Computed values

crystal, space group, case, functional, result
TiNi2, No. 227, -0.8% uniaxial deformation along [001], PBEsol+DMFT, max. long-lived d moment (PM state) 0.272 μB; largest instantaneous d-shell magnetic moment 1.655 μB; quasiparticle mass enhancement 1/Z 1.346
RaCd2P2, No. 164, -, hybrid DFT (HSE06), conduction-band effective mass 0.10 m_0